r2SCAN+rVV10 with HSE06 band edges predicts that a Cl substitutional on Se (ClSe) in AgRbSe4 (P212121, no. 19) (site 4a at 0.19 0.86 0.1, in the growth that favours it most) has a ΔH_f (E_F = E_VBM + E_g/2) of 1.37 eV.
r2SCAN+rVV10 with HSE06 band edges predicts that Te on the Cd site (TeCd) in ordered CdTe0.25Se0.75 (P-43m, no. 215) has a (2+/+) double donor level above the valence band of 0.34 eV, a (2+/+) double donor level below the conduction band of 1.06 eV, a (+/0) donor level above the valence band of 0.61 eV and a (+/0) donor level below the conduction band of 0.79 eV.